DFT results

When CuSn₅ in Cmmm, no. 65 is calculated with PBEsol, the cell volume per atom is 23.6 Å³/atom. We ran EAM (force field) on Pt₃Al in Fm3̄m, no. 225 (constrained to the Cu₃Al lattice) (remark: without LO-TO splitting) and found that its highest optical phonon frequency at Γ is 293 cm⁻¹. We ran QSGW on ordered In₀.₂₅Al₀.₅Ga₀.₂₅As₀.₅Sb₀.₅ in Pm, no. 6 ((010)-plane biaxial strain: +1.5%) and found that its calculated band gap is 1.03 eV. When ordered ThSi₀.₂₅Ge₀.₇₅Se in C2/m, no. 12 is calculated with HISS, the calculated band gap is 0.00 eV.